When HAlO2 (Pmn2_1) is calculated with PBE, the lowest optical phonon at the zone centre (negative if imaginary) is 272.9 cm⁻¹.
When a sheet of PtTe2 is calculated with optB88-vdW, the lowest optical phonon at the zone centre (negative if imaginary) is 122.3 cm⁻¹.
When SiC3 (P-4m2) (under biaxial strain of +4.5% in the (001) plane, other dimensions fixed) is calculated with PBEsol, the lowest optical phonon at the zone centre (negative if imaginary) is 464.0 cm⁻¹, the mean electronic relative permittivity is 7.305 and the long-wavelength refractive index (mean over directions) is 2.703.
When Hf2Sn3O10 (R-3m) is calculated with SevenNet-l3i5 (machine-learned potential), the lowest optical phonon at the zone centre (negative if imaginary) is 69.84 cm⁻¹.
When 2H-WSe2 (P63/mmc) is calculated with rev-vdW-DF2, the lowest optical phonon at the zone centre (negative if imaginary) is 21.88 cm⁻¹.
We ran MACE-MPA-0 (machine-learned potential) on TiNi2Al (Fm-3m) and found that its lowest optical phonon at the zone centre (negative if imaginary) is 132.7 cm⁻¹.
We ran PET-OMat-S (machine-learned potential) on Sr2MnCrO6 (P4/mmm) and found that its lowest optical phonon at the zone centre (negative if imaginary) is 108.5 cm⁻¹.
We ran PET-OMat-S (machine-learned potential) on a sheet of GeSSe (+1.5% biaxial strain in its plane) and found that its lowest optical phonon at the zone centre (negative if imaginary) is 127.8 cm⁻¹.
We ran GFN1-xTB (tight binding) on ordered W0.5Mo0.5Se2 (P-6m2) and found that its lowest optical phonon at the zone centre (negative if imaginary) is 20.22 cm⁻¹.
When ZnSiN2 (P3m1) ((0001)-plane biaxial strain: +2.25%) is calculated with MACE-MPA-0 (machine-learned potential), the lowest optical phonon at the zone centre (negative if imaginary) is 164.7 cm⁻¹.
When ordered Cd0.6Hg0.2Zn0.2Se (Cm) is calculated with Stillinger-Weber (force field), the lowest optical phonon at the zone centre (negative if imaginary) is 52.93 cm⁻¹.
When C11b Cr2Al (I4/mmm) is calculated with PBEsol, the lowest optical phonon at the zone centre (negative if imaginary) is 213.3 cm⁻¹.
We ran PBE+D3(BJ) on Li2Be2CS (P4mm) and found that its lowest optical phonon at the zone centre (negative if imaginary) is 205.4 cm⁻¹.
We ran PBEsol on ordered Hg0.25Zn0.75Se0.5Te0.5 (Pmm2) (uniaxially strained by +1% along [100]) and found that its lowest optical phonon at the zone centre (negative if imaginary) is 23.61 cm⁻¹.
When CsCaH3 (Pm-3m) ((111)-plane biaxial strain: +2%) is calculated with PBEsol, the lowest optical phonon at the zone centre (negative if imaginary) is 105.8 cm⁻¹, the mean electronic relative permittivity is 3.606, the long-wavelength refractive index (mean over directions) is 1.899 and the birefringence (extraordinary less ordinary index) is 0.003.
When 2H-SiC (under biaxial strain of +1.5% in the (0001) plane, other dimensions fixed) is calculated with PET-OMat-S (machine-learned potential), the lowest optical phonon at the zone centre (negative if imaginary) is 258.2 cm⁻¹.
When LiPbN (P42/mmc) is calculated with PBE, the lowest optical phonon at the zone centre (negative if imaginary) is -41.35 cm⁻¹.
We ran SevenNet-0 (machine-learned potential) on BaZnNF (P4/nmm) and found that its lowest optical phonon at the zone centre (negative if imaginary) is 40.67 cm⁻¹.
We ran PBE on ordered Hf0.5Zr0.5Se2 (P2_1/m) and found that its lowest optical phonon at the zone centre (negative if imaginary) is 42.27 cm⁻¹.
We ran r2SCAN on Sn2PbSi (P2_1/m) and found that its lowest optical phonon at the zone centre (negative if imaginary) is 25.89 cm⁻¹.
When Cs2AgPBr6 (P4/mmm) is calculated with SevenNet-l3i5 (machine-learned potential), the lowest optical phonon at the zone centre (negative if imaginary) is -238.7 cm⁻¹.
We ran PET-MAD-S 1.6 (machine-learned potential) on LiPd2Ga (Fm-3m) (on the lattice of LiPd2Sn) and found that its lowest optical phonon at the zone centre (negative if imaginary) is 88.50 cm⁻¹.
We ran PET-OMat-S (machine-learned potential) on InAl2P2As (P3m1) and found that its lowest optical phonon at the zone centre (negative if imaginary) is 57.59 cm⁻¹.
We ran r2SCAN on Ag2CdGeSe4 (I-42m) and found that its lowest optical phonon at the zone centre (negative if imaginary) is 26.07 cm⁻¹.
We ran PBEsol on MgAg2In (Fm-3m) and found that its lowest optical phonon at the zone centre (negative if imaginary) is 92.53 cm⁻¹.
When Ge2Ga2Te5 (P-3m1) is calculated with LDA, the lowest optical phonon at the zone centre (negative if imaginary) is -43.04 cm⁻¹.
We ran PBEsol on Ir2Pd (I4/mmm) and found that its lowest optical phonon at the zone centre (negative if imaginary) is 127.8 cm⁻¹.
We ran MACE-MPA-0 (machine-learned potential) on Ba2NdPaO6 (Fm-3m) and found that its lowest optical phonon at the zone centre (negative if imaginary) is -159.8 cm⁻¹.
We ran PET-OMat-S (machine-learned potential) on LaBi2FeO6 (R3) and found that its lowest optical phonon at the zone centre (negative if imaginary) is 75.65 cm⁻¹.
When Mg5ZnO6 (Cmmm) (under biaxial strain of +1% in the (001) plane, other dimensions fixed) is calculated with PBEsol, the lowest optical phonon at the zone centre (negative if imaginary) is 163.8 cm⁻¹, the mean electronic relative permittivity is 3.538 and the long-wavelength refractive index (mean over directions) is 1.881.
We ran PET-OMat-S (machine-learned potential) on PtPdSi2 (P2_1/m) and found that its lowest optical phonon at the zone centre (negative if imaginary) is 45.08 cm⁻¹.
When InGaS3 (R32) is calculated with LDA, the lowest optical phonon at the zone centre (negative if imaginary) is 65.07 cm⁻¹.